First-principles data

Formula	Symmetry	Case	Theory	Acceptor charge transition level (CTL) of the defect above EV in DD-RSH-CAM [eV]	Deepest defect level from the nearest band edge (DD-RSH-CAM) [eV]	DD-RSH-CAM donor ionization energy of interstitial hydrogen (level below EC) [eV]	E_f(H_i⁺) at the VBM (DD-RSH-CAM, relative to H2 gas) [eV]
orthorhombic silicon diarsenide	-	H_i defect	the study of a defect in DD-RSH-CAM (with r2SCAN+rVV10's lattice and size correction)	0.95	0.64	0.64	0.77
Pb3GeI8	R-3m	interstitial H	the study of a defect in DD-RSH-CAM (with r2SCAN+rVV10's lattice and size correction)	1.64	1.04	1.04	-0.20